DFT results

Compound; Symmetry; System; Theory; Remark; Result
indium gallium zinc oxide; No. 10; Pt on the Ga site, with its cations ordered, net spin 1 μB at charge +2 and 0 μB at charge +1; r2SCAN meta-GGA; "one charge would lose its carrier to a band; from an extrapolated curve; such barriers missed their lab check, and real ones can be far lower"; "non-radiative electron-capture barrier by Marcus theory, starting from charge state +2 0.61 eV; Marcus-theory energy barrier to hole capture, initial charge +1 0.28 eV"
H interstitial in an amorphous In-Ga mixed oxide (In:Ga = 1:5 by moles of metal); -; 180-atom sample no. 2; HSE06 hybrid DFT; "a learned potential made the glass; the activation energy is too high, to judge by measurements"; percolation threshold energy for long-range hopping above the most stable site, charge state +1 1.34 eV